| formula | symmetry | functional | imaginary part of the interband dielectric function at 0.5 eV | imaginary part of the interband dielectric function at 0.75 eV | imaginary part of the interband dielectric function at 1 eV | imaginary part of the interband dielectric function at 1.25 eV | imaginary part of the interband dielectric function at 1.5 eV | imaginary part of the interband dielectric function at 2 eV |
|---|---|---|---|---|---|---|---|---|
| CoLa₂NPd | No. 123 | DFT (r2SCAN) | 35 | 30 | 28 | 24 | 17 | 17 |
| Hf3N | P6322 | DFT (r2SCAN) | 30 | 52 | 38 | 30 | 25 | 16 |